Simulation summary

1. defect complex of an oxygen vacancy and an added hydrogen atom near the a-Al2O3/a-SiO2 heterointerface, 2.1 Å into the amorphous Al2O3 from interface 1: HSE06 (remark: one site in one model; the defect moves or rebonds away from this site; includes a wider rearrangement of the stack; not checked against measurements) Eb(H) referenced to H interstitial 2.1 Å inside a-Al2O3, bound > 0, EF = EC of a-Al2O3 0.81 eV